Calculated properties

## TaZrTe<sub>2</sub>S<sub>2</sub> in P2/m
PET-OMat-S (machine-learned potential) results
remark: doubtful: it includes the strain energy of another functional's geometry
TaZrS<sub>4</sub>–TaZrTe<sub>4</sub> mixing energy (P2/m endmembers as reference): 16.73 meV per atom